First-principles data

1. YSc2In3Se6 [C2/m]: r²SCAN50 calculated energy band gap 2.6 eV